DFT results

PBEsol predicts that half-Heusler yttrium platinum bismuth has a net magnetic moment of 0.00 μB/atom.

DD-r2SCANH with spin-orbit coupling gives MgCdSe2 in I-42d an excess of the least direct gap over the band gap by DD-r2SCANH of 0.00 eV.

r2SCAN predicts that tetragonal Li2O7Ta2Y in I4/mmm has a density of 6.79 g/cm³, an energy above competing phases of 154 meV/atom, a cohesive energy of 6.55 eV/atom and a states at Fermi level of 0.09 per eV per atom.

r2SCAN predicts that tetragonal Tb5Tl3 in I4/mcm has a width of the hyperbolic range of photon energy of 0.00 eV, a chroma C* of 2, a lightness L* of 74, a redness a* of -1, a yellowness b* of 1 and a least plasma energy over polarisations of 1.36 eV.